| Compound | Case | Method | Remark | Result |
|---|---|---|---|---|
| amorphous In-Ga-Zn-O (In:Ga:Zn = 1:1:2) | Zn atom (neighbours O at 1.84, 1.92 and 1.95 Å; nearest metal In at 2.89 Å; 2.16 Å from the defect) at an O vacancy (charge +1; the missing O was bonded to 1 In, 1 Ga and 2 Zn; nearest metals Ga at 1.7 Å, Zn at 2.2 Å, In at 2.4 Å, Zn at 2.9 Å and Ga at 3.2 Å) | LAK on r2SCAN geometries | not checked against measurements; a learned potential made the glass; the isotropic part lacks core polarization; this form is never the stable one in HSE06 | A_iso(⁶⁷Zn) 17.1 MHz; ⁶⁷Zn hyperfine principal value (smallest in magnitude) 10.7 MHz; zinc-67 principal hyperfine parameter A of intermediate magnitude 12.8 MHz; largest-magnitude ⁶⁷Zn A-tensor principal component 27.9 MHz |
| amorphous oxide of Ga and Zn in the atomic ratio 5:1 | Zn atom (neighbours O at 1.94, 1.98, 2.10, 2.10 and 2.36 Å; nearest metal Ga at 2.81 Å; 7.09 Å from the defect) at an O vacancy holding one H (charge 0; as H on metal; the missing O was bonded to 3 Ga; nearest metals Ga at 1.7 Å, Ga at 1.8 Å, Ga at 2.4 Å, Ga at 3.4 Å and Ga at 3.7 Å) | LAK on r2SCAN geometries | not checked against measurements; a learned potential made the glass; the isotropic part lacks core polarization; this form is never the stable one in HSE06 | A_iso(⁶⁷Zn) 7.4 MHz; ⁶⁷Zn hyperfine principal value (smallest in magnitude) 6.3 MHz; zinc-67 principal hyperfine parameter A of intermediate magnitude 6.7 MHz; largest-magnitude ⁶⁷Zn A-tensor principal component 9.1 MHz |
| InGaZnO4 in the amorphous state | Zn atom (neighbours O at 2.07, 2.08, 2.10 and 2.15 Å; H at 1.65 Å; nearest metal Zn at 2.74 Å; 1.65 Å from the defect) at an O vacancy holding one H (charge 0; as H on metal; the missing O was bonded to 1 In and 3 Zn; nearest metals In at 1.6 Å, Zn at 2.2 Å, Zn at 2.3 Å, Zn at 3.0 Å and In at 3.2 Å) | LAK on r2SCAN geometries | not checked against measurements; a learned potential made the glass; it may ionize in a larger cell; the isotropic part lacks core polarization; this form is never the stable one in HSE06 | A_iso(⁶⁷Zn) 217 MHz; ⁶⁷Zn hyperfine principal value (smallest in magnitude) 210 MHz; zinc-67 principal hyperfine parameter A of intermediate magnitude 213 MHz; largest-magnitude ⁶⁷Zn A-tensor principal component 229 MHz |
| amorphous oxide of Ga and Zn in the atomic ratio 1:5 | Zn atom (neighbours O at 1.94, 1.94 and 2.00 Å; nearest metal Ga at 2.96 Å; 1.93 Å from the defect) at an O vacancy (charge +1; the missing O was bonded to 1 Ga and 2 Zn; nearest metals Ga at 1.8 Å, Zn at 1.9 Å, Zn at 2.6 Å, Zn at 2.8 Å and Zn at 2.9 Å) | r2SCAN meta-GGA | not checked against measurements; a learned potential made the glass; the isotropic part lacks core polarization; this form is never the stable one in HSE06 | A_iso(⁶⁷Zn) 73.3 MHz; ⁶⁷Zn hyperfine principal value (smallest in magnitude) 64.9 MHz; zinc-67 principal hyperfine parameter A of intermediate magnitude 68.4 MHz; largest-magnitude ⁶⁷Zn A-tensor principal component 86.5 MHz |
| amorphous In-Ga-Zn oxide (In:Ga:Zn = 1:3:6) | Zn atom (neighbours O at 1.83 and 1.85 Å; nearest metal Ga at 2.61 Å; 2.53 Å from the defect) at an O vacancy holding one H (charge 0; as H on metal; the missing O was bonded to 2 Ga and 1 Zn; nearest metals Ga at 1.8 Å, Zn at 2.0 Å, Ga at 2.4 Å, Zn at 2.5 Å and Zn at 3.1 Å) | HSE06 on r2SCAN geometries | not checked against measurements; a learned potential made the glass; it may ionize in a larger cell; the isotropic part lacks core polarization; this form is never the stable one in HSE06 | A_iso(⁶⁷Zn) 201 MHz; ⁶⁷Zn hyperfine principal value (smallest in magnitude) 185 MHz; zinc-67 principal hyperfine parameter A of intermediate magnitude 197 MHz; largest-magnitude ⁶⁷Zn A-tensor principal component 223 MHz |
| amorphous In-Ga-Zn-O (In:Ga:Zn = 1:3:2) | Zn atom (neighbours O at 1.95, 1.97, 1.99 and 2.16 Å; H at 1.75 Å; nearest metal Ga at 2.85 Å; 1.75 Å from the defect) at interstitial H (charge 0; as H on metal; nearest metals Zn at 1.7 Å, Ga at 2.8 Å, Ga at 2.8 Å, Zn at 3.0 Å and Zn at 3.1 Å) | r2SCAN meta-GGA | a learned potential made the glass; the structure isn't a minimum in HSE06; the isotropic part lacks core polarization; this form is never the stable one in HSE06 | A_iso(⁶⁷Zn) -48.5 MHz; ⁶⁷Zn hyperfine principal value (smallest in magnitude) -32.1 MHz; zinc-67 principal hyperfine parameter A of intermediate magnitude -44.9 MHz; largest-magnitude ⁶⁷Zn A-tensor principal component -68.4 MHz |
| amorphous In-Ga-Zn oxide (In:Ga:Zn = 3:2:1) | Zn atom (neighbours O at 2.03, 2.04, 2.11, 2.20 and 2.35 Å; H at 1.77 Å; nearest metal Zn at 2.84 Å; 1.77 Å from the defect) at an O vacancy holding one H (charge 0; as H on metal; the missing O was bonded to 1 In, 2 Ga and 1 Zn; nearest metals In at 1.8 Å, Ga at 2.0 Å, Zn at 2.2 Å, Ga at 2.5 Å and Ga at 3.5 Å) | HSE06 on r2SCAN geometries | not checked against measurements; a learned potential made the glass; it may ionize in a larger cell; the isotropic part lacks core polarization; this form is never the stable one in HSE06 | A_iso(⁶⁷Zn) 86.3 MHz; ⁶⁷Zn hyperfine principal value (smallest in magnitude) 79.8 MHz; zinc-67 principal hyperfine parameter A of intermediate magnitude 81.0 MHz; largest-magnitude ⁶⁷Zn A-tensor principal component 98.1 MHz |
| amorphous oxide of In and Zn in the atomic ratio 1:3 | Zn atom (neighbours O at 1.94, 1.95, 1.97 and 2.03 Å; H at 1.85 Å; nearest metal Zn at 2.70 Å; 1.85 Å from the defect) at interstitial H (charge 0; as H on metal; nearest metals Zn at 1.7 Å, Zn at 1.9 Å, In at 2.1 Å, In at 2.7 Å and Zn at 3.1 Å) | r2SCAN meta-GGA | a learned potential made the glass; the structure isn't a minimum in HSE06; the isotropic part lacks core polarization; this form is never the stable one in HSE06 | A_iso(⁶⁷Zn) -36.9 MHz; ⁶⁷Zn hyperfine principal value (smallest in magnitude) -26.1 MHz; zinc-67 principal hyperfine parameter A of intermediate magnitude -39.5 MHz; largest-magnitude ⁶⁷Zn A-tensor principal component -45.0 MHz |
| amorphous oxide of In and Zn in the atomic ratio 1:2 | Zn atom (neighbours O at 1.93, 1.96 and 2.00 Å; nearest metal Zn at 2.86 Å; 1.95 Å from the defect) at an O vacancy holding one H (charge 0; as H on metal; the missing O was bonded to 1 In and 3 Zn; nearest metals In at 1.9 Å, Zn at 1.9 Å, In at 2.4 Å, In at 2.6 Å and Zn at 3.2 Å) | r2SCAN meta-GGA | not checked against measurements; a learned potential made the glass; it may ionize in a larger cell; the isotropic part lacks core polarization; this form is never the stable one in HSE06 | A_iso(⁶⁷Zn) 212 MHz; ⁶⁷Zn hyperfine principal value (smallest in magnitude) 204 MHz; zinc-67 principal hyperfine parameter A of intermediate magnitude 206 MHz; largest-magnitude ⁶⁷Zn A-tensor principal component 227 MHz |
| amorphous In-Ga-Zn-O (In:Ga:Zn = 2:3:1) | Zn atom (neighbours O at 1.99, 2.04, 2.08, 2.10 and 2.11 Å; H at 1.85 Å; nearest metal Ga at 2.98 Å; 1.85 Å from the defect) at interstitial H (charge 0; as H on metal; nearest metals Zn at 1.9 Å, Zn at 1.9 Å, In at 2.8 Å, In at 3.0 Å and Ga at 3.2 Å) | LAK on r2SCAN geometries | a learned potential made the glass; the isotropic part lacks core polarization; this form is never the stable one in HSE06 | A_iso(⁶⁷Zn) -42.1 MHz; ⁶⁷Zn hyperfine principal value (smallest in magnitude) -22.7 MHz; zinc-67 principal hyperfine parameter A of intermediate magnitude -50.9 MHz; largest-magnitude ⁶⁷Zn A-tensor principal component -52.7 MHz |
| amorphous Ga-Zn oxide (Ga:Zn = 1:2) | Zn atom (neighbours O at 1.90, 1.97, 2.03 and 2.27 Å; H at 1.85 Å; nearest metal Zn at 2.91 Å; 1.85 Å from the defect) at interstitial H (charge 0; as H on metal; nearest metals Zn at 1.7 Å, Zn at 1.9 Å, Ga at 2.9 Å, Zn at 3.6 Å and Ga at 3.7 Å) | LAK on r2SCAN geometries | a learned potential made the glass; the structure isn't a minimum in HSE06; the isotropic part lacks core polarization; this form is never the stable one in HSE06 | A_iso(⁶⁷Zn) -38.1 MHz; ⁶⁷Zn hyperfine principal value (smallest in magnitude) -26.4 MHz; zinc-67 principal hyperfine parameter A of intermediate magnitude -37.7 MHz; largest-magnitude ⁶⁷Zn A-tensor principal component -50.1 MHz |
| amorphous oxide of Ga and Zn in the atomic ratio 1:1 | Zn atom (neighbours O at 1.92, 1.96, 1.98 and 2.01 Å; nearest metal Zn at 2.92 Å; 4.99 Å from the defect) at an O vacancy (charge +1; the missing O was bonded to 2 Ga and 1 Zn; nearest metals Ga at 1.9 Å, Ga at 1.9 Å, Ga at 3.5 Å, Ga at 3.6 Å and Zn at 3.6 Å) | HSE06 on r2SCAN geometries | not checked against measurements; a learned potential made the glass; the structure isn't a minimum in HSE06; the isotropic part lacks core polarization; this form is never the stable one in HSE06 | A_iso(⁶⁷Zn) 7.1 MHz; ⁶⁷Zn hyperfine principal value (smallest in magnitude) 6.0 MHz; zinc-67 principal hyperfine parameter A of intermediate magnitude 6.4 MHz; largest-magnitude ⁶⁷Zn A-tensor principal component 9.0 MHz |
| amorphous In-Ga-Zn-O (In:Ga:Zn = 2:1:2) | Zn atom (neighbours O at 1.93, 1.94 and 2.12 Å; nearest metal In at 2.98 Å; 1.89 Å from the defect) at an O vacancy (charge +1; the missing O was bonded to 2 In, 1 Ga and 1 Zn; nearest metals Ga at 1.8 Å, Zn at 1.9 Å, In at 2.7 Å, In at 2.8 Å and Zn at 3.3 Å) | HSE06 on r2SCAN geometries | not checked against measurements; a learned potential made the glass; the isotropic part lacks core polarization; this form is never the stable one in HSE06 | A_iso(⁶⁷Zn) 217 MHz; ⁶⁷Zn hyperfine principal value (smallest in magnitude) 209 MHz; zinc-67 principal hyperfine parameter A of intermediate magnitude 210 MHz; largest-magnitude ⁶⁷Zn A-tensor principal component 233 MHz |
| amorphous oxide of In and Zn in the atomic ratio 2:1 | Zn atom (neighbours O at 1.86, 1.98, 2.03 and 2.15 Å; H at 1.75 Å; nearest metal Zn at 3.04 Å; 1.75 Å from the defect) at interstitial H (charge 0; as H on metal; nearest metals Zn at 1.7 Å, In at 2.1 Å, Zn at 3.0 Å, Zn at 3.3 Å and In at 3.4 Å) | HSE06 on r2SCAN geometries | a learned potential made the glass; the structure isn't a minimum in HSE06; the isotropic part lacks core polarization; this form is never the stable one in HSE06 | A_iso(⁶⁷Zn) -82.0 MHz; ⁶⁷Zn hyperfine principal value (smallest in magnitude) -68.0 MHz; zinc-67 principal hyperfine parameter A of intermediate magnitude -76.0 MHz; largest-magnitude ⁶⁷Zn A-tensor principal component -101 MHz |
| amorphous In-Zn oxide (In:Zn = 1:5) | Zn atom (neighbours O at 1.95, 1.95, 1.97 and 2.00 Å; nearest metal Zn at 2.77 Å; 2.76 Å from the defect) at interstitial H (charge 0; as H on metal; nearest metals Zn at 1.7 Å, Zn at 1.7 Å, Zn at 2.6 Å, Zn at 2.8 Å and Zn at 2.9 Å) | HSE06 on r2SCAN geometries | a learned potential made the glass; the isotropic part lacks core polarization; this form is never the stable one in HSE06 | A_iso(⁶⁷Zn) -5.5 MHz; ⁶⁷Zn hyperfine principal value (smallest in magnitude) -5.3 MHz; zinc-67 principal hyperfine parameter A of intermediate magnitude -5.5 MHz; largest-magnitude ⁶⁷Zn A-tensor principal component -5.8 MHz |
| amorphous oxide of In and Zn in the atomic ratio 5:1 | Zn atom (neighbours O at 1.98, 2.03, 2.03 and 2.09 Å; H at 1.85 Å; nearest metal Zn at 2.98 Å; 1.85 Å from the defect) at interstitial H (charge 0; as H on metal; nearest metals Zn at 1.9 Å, Zn at 2.8 Å, Zn at 3.0 Å, In at 3.0 Å and In at 3.1 Å) | r2SCAN meta-GGA | a learned potential made the glass; the isotropic part lacks core polarization; this form is never the stable one in HSE06 | A_iso(⁶⁷Zn) -45.3 MHz; ⁶⁷Zn hyperfine principal value (smallest in magnitude) -36.4 MHz; zinc-67 principal hyperfine parameter A of intermediate magnitude -43.5 MHz; largest-magnitude ⁶⁷Zn A-tensor principal component -56.1 MHz |
| amorphous In-Ga-Zn-O (In:Ga:Zn = 2:1:1) | Zn atom (neighbours O at 1.92, 1.94 and 2.04 Å; nearest metal Ga at 2.62 Å; 4.61 Å from the defect) at an O vacancy holding one H (charge 0; as H on metal; the missing O was bonded to 3 In and 1 Ga; nearest metals In at 1.8 Å, In at 2.4 Å, Ga at 2.5 Å, In at 3.5 Å and In at 3.6 Å) | LAK on r2SCAN geometries | not checked against measurements; a learned potential made the glass; the isotropic part lacks core polarization; this form is never the stable one in HSE06 | A_iso(⁶⁷Zn) 262 MHz; ⁶⁷Zn hyperfine principal value (smallest in magnitude) 247 MHz; zinc-67 principal hyperfine parameter A of intermediate magnitude 251 MHz; largest-magnitude ⁶⁷Zn A-tensor principal component 289 MHz |
| amorphous oxide of Ga and Zn in the atomic ratio 2:1 | Zn atom (neighbours O at 1.91, 1.93, 1.94 and 2.03 Å; nearest metal Zn at 2.91 Å; 4.03 Å from the defect) at interstitial H (charge 0; as H on metal; nearest metals Zn at 1.7 Å, Zn at 1.8 Å, Zn at 2.1 Å, Ga at 3.3 Å and Ga at 3.5 Å) | LAK on r2SCAN geometries | a learned potential made the glass; the isotropic part lacks core polarization; this form is never the stable one in HSE06 | A_iso(⁶⁷Zn) -10.9 MHz; ⁶⁷Zn hyperfine principal value (smallest in magnitude) -8.8 MHz; zinc-67 principal hyperfine parameter A of intermediate magnitude -10.7 MHz; largest-magnitude ⁶⁷Zn A-tensor principal component -13.1 MHz |
| amorphous In-Ga-Zn oxide (In:Ga:Zn = 1:2:1) | Zn atom (neighbours O at 1.93, 1.97, 2.06 and 2.19 Å; H at 1.72 Å; nearest metal Ga at 2.93 Å; 1.72 Å from the defect) at interstitial H (charge 0; as H on metal; nearest metals Zn at 1.7 Å, Ga at 2.3 Å, Ga at 2.6 Å, Ga at 2.9 Å and Ga at 3.0 Å) | r2SCAN meta-GGA | a learned potential made the glass; the isotropic part lacks core polarization; this form is never the stable one in HSE06 | A_iso(⁶⁷Zn) -44.2 MHz; ⁶⁷Zn hyperfine principal value (smallest in magnitude) -23.6 MHz; zinc-67 principal hyperfine parameter A of intermediate magnitude -48.3 MHz; largest-magnitude ⁶⁷Zn A-tensor principal component -60.7 MHz |
| amorphous In-Ga-Zn-O (In:Ga:Zn = 4:2:3) | Zn atom (neighbours O at 1.90, 1.91, 2.07 and 2.42 Å; nearest metal Zn at 2.85 Å; 2.22 Å from the defect) at an O vacancy (charge +1; the missing O was bonded to 1 In, 1 Ga and 2 Zn; nearest metals Ga at 1.9 Å, Zn at 2.2 Å, Zn at 2.2 Å, In at 2.9 Å and Ga at 3.2 Å) | r2SCAN meta-GGA | not checked against measurements; a learned potential made the glass; the isotropic part lacks core polarization; this form is never the stable one in HSE06 | A_iso(⁶⁷Zn) 42.5 MHz; ⁶⁷Zn hyperfine principal value (smallest in magnitude) 37.6 MHz; zinc-67 principal hyperfine parameter A of intermediate magnitude 38.5 MHz; largest-magnitude ⁶⁷Zn A-tensor principal component 51.4 MHz |
| amorphous In-Ga-Zn-O (In:Ga:Zn = 1:1:4) | Zn atom (neighbours O at 1.97, 1.99, 2.00 and 2.02 Å; nearest metal Zn at 2.80 Å; 4.6 Å from the defect) at an O vacancy (charge +1; the missing O was bonded to 1 Ga and 2 Zn; nearest metals Ga at 1.7 Å, Zn at 1.9 Å, Zn at 2.8 Å, Ga at 3.3 Å and Zn at 3.4 Å) | LAK on r2SCAN geometries | not checked against measurements; a learned potential made the glass; the isotropic part lacks core polarization; this form is never the stable one in HSE06 | A_iso(⁶⁷Zn) 4.8 MHz; ⁶⁷Zn hyperfine principal value (smallest in magnitude) 4.3 MHz; zinc-67 principal hyperfine parameter A of intermediate magnitude 4.5 MHz; largest-magnitude ⁶⁷Zn A-tensor principal component 5.5 MHz |
| amorphous In-Ga-Zn-O (In:Ga:Zn = 1:4:1) | Zn atom (neighbours O at 1.88, 1.99, 2.10, 2.12 and 2.39 Å; H at 1.77 Å; nearest metal Ga at 2.70 Å; 1.77 Å from the defect) at an O vacancy holding two H (charge +1; as two H on metals; the missing O was bonded to 3 Ga and 1 Zn; nearest metals Ga at 1.8 Å, Ga at 2.0 Å, Ga at 2.4 Å, Zn at 2.5 Å and Ga at 3.5 Å) | LAK on r2SCAN geometries | a learned potential made the glass; the structure isn't a minimum in HSE06; the isotropic part lacks core polarization; this form is never the stable one in HSE06 | A_iso(⁶⁷Zn) -42.7 MHz; ⁶⁷Zn hyperfine principal value (smallest in magnitude) -20.6 MHz; zinc-67 principal hyperfine parameter A of intermediate magnitude -42.3 MHz; largest-magnitude ⁶⁷Zn A-tensor principal component -65.3 MHz |
| amorphous In-Zn oxide (In:Zn = 1:1) | Zn atom (neighbours O at 1.93, 1.97 and 2.01 Å; nearest metal Zn at 2.78 Å; 1.67 Å from the defect) with the most spin in its sphere at an O vacancy (charge +1; the missing O was bonded to 1 In and 2 Zn; nearest metals Zn at 1.7 Å, Zn at 1.9 Å, In at 2.1 Å, Zn at 3.4 Å and Zn at 3.5 Å) | LAK on r2SCAN geometries | not checked against measurements; a learned potential made the glass; the isotropic part lacks core polarization; this form is never the stable one in HSE06 | A_iso(⁶⁷Zn) 227 MHz; ⁶⁷Zn hyperfine principal value (smallest in magnitude) 216 MHz; zinc-67 principal hyperfine parameter A of intermediate magnitude 218 MHz; largest-magnitude ⁶⁷Zn A-tensor principal component 247 MHz |
| amorphous In-Ga-Zn oxide (In:Ga:Zn = 3:1:2) | metal with the most spin at interstitial H (charge 0; with a neutral H atom or a hole on O) | LAK on r2SCAN geometries | a learned potential made the glass; the isotropic part lacks core polarization; such forms are almost never the stable ones; most sites ionize in HSE06 | isotropic ⁶⁷Zn hyperfine coupling (mean over 8 sites where that is Zn) -36.0 MHz; isotropic ⁶⁷Zn hyperfine coupling (lowest of 8 sites where that is Zn) -63.0 MHz; isotropic ⁶⁷Zn hyperfine coupling (highest of 8 sites where that is Zn) -4.0 MHz; scatter (1σ) of the isotropic ⁶⁷Zn hyperfine coupling (over 8 sites where that is Zn) 20 MHz |